Simulation summary

| formula | system | functional | remark | result |
|---|---|---|---|---|
| bare (1-102) surface of α-Al2O3 | etch step HBr(g) → Br (on 1 Al) + H (on 1 O) (HBr splitting its H-Br bond, starting over Al and O), 1.22 nm² supercell | rev-vdW-DF2//r2SCAN+rVV10 | not checked against measurements | ΔE (separated reactants → product) -1.90 eV |
| 3rd TS of Si-Ge scission in SiGe wet etching (etchant HF, water solvent, cluster model SiH(GeH3)(SiH3)-GeH3) | 3 further explicit waters, etchant at 1 mol/L, associative path; at this point: H transfer | B3LYP-D4/C-PCM | - | silicon–germanium separation along the bond to the leaving group 3.733 Å; modulus of the imaginary frequency ω_i 782 cm⁻¹ |
| SiIN(CH3)2* on the Si-terminated hexagonal MoSi2(10-11) surface | - | rev-vdW-DF2 | this method missed its lab check | formation energy referenced to gas-phase CH4, NH3, SiH4, HI and H2 -0.97 eV |
| CCHCHCO* + O* -> CCCHCO* + OH* on Mo (110) | - | harmonic transition-state theory on optB88-vdW//rev-vdW-DF2 | the same calculation in rev-vdW-DF2 missed its lab check on barriers | log10 k_fwd (s⁻¹ per site, unit coverages) at 200 °C -7.7; log10 k_fwd (s⁻¹ per site, unit coverages) at 300 °C -4.0; log10 k_fwd (s⁻¹ per site, unit coverages) at 400 °C -1.4; log₁₀(k_−1/s⁻¹), reverse step, per site with θ = 1 for each reacting adsorbate, T = 300 °C 6.1 |
| amorphous InGaZnO4 with a low mass density of 4.75 g cm⁻³ | In atom (bonded to 5 O; 3.69 Å from the defect) at an O vacancy (charge +2; the missing O was bonded to 1 In, 1 Ga and 1 Zn; nearest metals Ga at 2.1 Å, In at 2.5 Å, Zn at 2.5 Å, In at 3.3 Å and Ga at 3.4 Å) | LAK on r2SCAN geometries | such values missed their lab check, which had only other elements; a learned potential made the glass; the sign means little, as η is near 1 | nuclear quadrupole interaction constant C_Q(¹¹⁵In) -133 MHz |
| Ru(0001) with one fcc-bound H atom per top-layer Ru atom | surface Ru atom (bonded to 2 H and 9 Ru; level with the adsorbate-free surface's top heavy atom) beside intact adsorbed Hf(NMe2)4, surface coverage 0.99 nm⁻² | r2SCAN+rVV10 | partly dissociated, with a bond stretched by over 18%; a bond of the surface opens | length of the shortest ruthenium–hydrogen bond 1.88 Å; distance from Ru to its farthest bonded H neighbor 1.89 Å; shortest Ru–Ru bond 2.59 Å; max. Ru-Ru bond distance 2.72 Å |
| amorphous HfSiO4 | reaction Hf-O + HCl → Hf-Cl + H-O of one molecule with one Hf-O bond, at one 2.11 Å bond picked as typical, with the attacked Hf bonded to 6 O, and the leaving O to 1 Si and 2 Hf at angles of 92° and 135° to the bond | PBE0-D3(BJ) on r2SCAN+rVV10 geometries | not checked against measurements; a learned potential made the glass; the search is unsure in glasses with a metal | relative energy ΔE of the reactant complex (free gas + empty glass = 0) 0.98 eV |
| bare Cu(111) surface | one impact of a neutral 35 eV Ar atom, perpendicular impact on a slab at 0 K, lateral offsets of 0.71 and 1.90 Å from two uppermost Cu atoms, depth positive below the highest host atom and negative above | r2SCAN molecular dynamics | one trajectory, not a mean | projectile KE after 1 fs 35.02 eV; projectile KE after 6 fs 34.98 eV; projectile KE after 11 fs 34.75 eV; projectile KE after 16 fs 33.53 eV; projectile KE after 21.3 fs 25.00 eV; projectile KE after 25.2 fs 10.58 eV |
| oxygen vacancy in amorphous In–Zn–O (In:Zn = 1:3) | 153-atom model no. 7 | r2SCAN | a learned potential made the glass; not checked against measurements; the RPA puts such levels lower in energy; the neutral vacancy may ionise in a larger cell | (+2/0) charge transition level below the conduction band minimum, between the most stable site of each charge state -0.57 eV |
| amorphous phase of In-Ga-Zn-O with 2:1:3 cation stoichiometry | In atom (with a share of the trapped electrons; neighbours O at 2.14, 2.21 and 2.30 Å; nearest metal Zn at 2.83 Å; 2.73 Å from the defect) at interstitial H (charge -1; as a hydroxyl; nearest metals Zn at 2.5 Å, Zn at 2.5 Å, Zn at 2.6 Å, In at 2.7 Å and In at 2.7 Å) | r2SCAN | such values missed their lab check, which had only other elements; a learned potential made the glass; metals trap two of the electrons, and in HSE06 such forms are almost never as stable as charge +1; includes a lasting rearrangement of the glass | nuclear quadrupole interaction constant C_Q(¹¹⁵In) -379 MHz; quadrupole asymmetry parameter η 0.20 |
| the transition state of the gas-phase ligand exchange NbCl5 + AlH(CH3)2 → NbHCl4 + Al(CH3)2Cl | singlet path, step 2 of 2 | ωB97X-D3(BJ) | - | length of the Nb–Cl bond that is cleaved in the reaction 2.65 Å; Mayer bond order of the Nb–Cl bond broken in the reaction 0.51; length of the Al–H bond that is cleaved in the reaction 1.96 Å; Mayer bond order of the Al–H bond broken in the reaction 0.16; niobium–hydrogen distance for the bond that the reaction forms 1.74 Å; Nb-H Mayer bond order (bond formed by the reaction) 0.76 |
| gas-phase dissociative ionization e⁻ + Al(MeCp)Me2 → Al(MeCp)Me + CH3⁺ + 2 e⁻ | - | PBE0-D3(BJ)//ωB97X-D3(BJ) | not checked against measurements | thermodynamic threshold energy at 0 K 13.15 eV |
| gas-phase dissociation IrCp(CO)2⁺ → Ir(CO)2⁺ + Cp | - | ωB97M-V//ωB97X-D3(BJ) | not checked against measurements; a ground state's spin is unsure | D(0 K) 5.14 eV |
| Al,Ge-codoped t-Hf0.5Zr0.5O2 (P42/nmc) with 12.5% Al and 6.25% Ge on the cation sublattice and 3.12% of O sites vacant for charge compensation | σ = 0, single SQS configuration, Hf13Zr13Al4Ge2O62 | HSE06 on r2SCAN+rVV10 geometries | not checked against measurements; the polar phase is strongly distorted; the tetragonal cell is distorted, and is tetragonal only on average | E_HOMO − E_HOMO(polar Pca2_1 phase), anion-aligned -0.04 eV; conduction-band offset relative to the polar Pca21 phase (anion-aligned) 0.23 eV |
| clean (110) surface of RuAl | surface Ru atom (bonded to 6 Al and 4 Ru, and to C and O of the adsorbate; 0.2 Å above the adsorbate-free surface's top heavy atom) beside intact adsorbed CO2, surface coverage 1.00 nm⁻² | r2SCAN+rVV10 | - | length of the shortest ruthenium–aluminum bond 2.61 Å; distance from Ru to its farthest bonded Al neighbor 2.73 Å; shortest Ru–Ru bond 2.97 Å; max. Ru-Ru bond distance 3.10 Å; distance from surface Ru to the bonded C atom of the adsorbate 2.03 Å; distance from surface Ru to the bonded O atom of the adsorbate 2.30 Å |
| gas-phase reaction InH2Ph → InH + C6H6 | - | ωB97M(2)//PBE0-D3(BJ) | not checked against measurements | single-step enthalpy barrier at 298 K 238.3 kJ/mol |